Simulation summary

AgZnAl4 (C2/m)
functional: r2SCAN
R(450 nm): 81 %
R(550 nm): 81 %
R(633 nm): 81 %
R(650 nm): 81 %

LaOsN3 (P21/c)
functional: r2SCAN
avg. Bader vol. (La): 19.6 Å³
avg. Bader vol. (Os): 16.1 Å³
avg. Bader vol. (N): 16.0 Å³

tetragonal Ni₂PtAu (P4/nmm)
functional: r2SCAN
volume-specific absorption cross-section σ_abs/V of a small sphere in H₂O (400–700 nm): 17 μm²/μm³
volume-specific absorption cross-section σ_abs/V of a small sphere in H₂O (700–1350 nm): 3.4 μm²/μm³

cubic Ca₂Rh (Fm3̄m)
functional: r2SCAN
unscreened Drude plasma frequency ħω_p: 3.77 eV
energy of the lowest-lying plasmon: 0.81 eV
onset of interband transitions: 0.72 eV
width of the transparency window above the plasmon: 0.00 eV
−Re(ε)/Im(ε) at a wavelength of 633 nm: 0.24
solar absorptivity of the opaque material: 49 %